We ran PBEsol + non-self-consistent spin-orbit coupling on rescaled r2SCAN geometries on an isolated 1.91 nm thick (111) slab of cubic tantalum(III) nitride (TaN) in #225 (15 atomic layers, Ta-terminated on both sides, T = 300 K, transport along [1-21]) (remark: not checked against measurements) and found that its conductance per unit width in the ballistic limit is 21.6 G₀/nm, its ballistic conductance per unit cross-sectional area is 0.882 ×10¹⁵ S/m², its ballistic conductance per unit area relative to bulk is 0.556 and its conductivity relative to bulk at the same constant relaxation time is 0.371.

We ran r2SCAN on a free-standing 0.87 nm thick (111) film of TiSi2 in Fddd (with a the shortest axis and c the longest, 14 atomic layers, both faces Si-terminated and cut 0.28 Å above the next Si layer, with 4.4 O atoms/nm² adsorbed in an ordered layer on the top face, 300 K, current along [1-10]) (remark: not checked against measurements; partly reconstructed from the ideal cut) and found that its width-normalized ballistic conductance at ΔEF = -0.2 eV is 4.86 G₀/nm, its width-normalized ballistic conductance at ΔEF = -0.1 eV is 5.08 G₀/nm, its width-normalized ballistic conductance at ΔEF = +0.1 eV is 3.39 G₀/nm and its width-normalized ballistic conductance at ΔEF = +0.2 eV is 3.57 G₀/nm.

When an isolated 0.69 nm thick (100) slab of cubic nickel (Ni) in #225 (at 300 K, for charge transport in the [001] direction in a slab of 4 atomic planes) is calculated with PBEsol (remark: not checked against measurements), the width-normalized ballistic conductance at ΔEF = -0.2 eV is 15.3 G₀/nm, the width-normalized ballistic conductance at ΔEF = -0.1 eV is 16.6 G₀/nm, the width-normalized ballistic conductance at ΔEF = +0.1 eV is 13.3 G₀/nm and the width-normalized ballistic conductance at ΔEF = +0.2 eV is 12.3 G₀/nm.

We ran r2SCAN on an isolated 2.95 nm thick (001) slab of tetragonal niobium monoarsenide (NbAs) in #109 (20 atomic planes, different top and bottom terminations (top: Nb), 300 K, current flow in the better-conducting in-plane ⟨100⟩ direction) (remark: not checked against measurements; magnetic here, unlike the bulk, perhaps spuriously) and found that its width-normalized ballistic conductance at ΔEF = -0.2 eV is 9.92 G₀/nm, its width-normalized ballistic conductance at ΔEF = -0.1 eV is 8.40 G₀/nm, its width-normalized ballistic conductance at ΔEF = +0.1 eV is 5.87 G₀/nm and its width-normalized ballistic conductance at ΔEF = +0.2 eV is 5.86 G₀/nm.